Computed values

A neutral titanium antisite on the zirconium site in ordered Zr0.4Ti0.6C [R-3m] (40-atom supercell, referenced to the pure elements) was studied in MACE-MPA-0 (machine-learned potential), where its defect formation energy equals 0.04 eV. the CoIr2Ru3 (10-10) surface [P-3m1] (9.2-Å-thick slab) was studied in LDA (remark: doubtful: it includes the strain energy of another functional's geometry), where its surface energy equals 3.64 J/m2.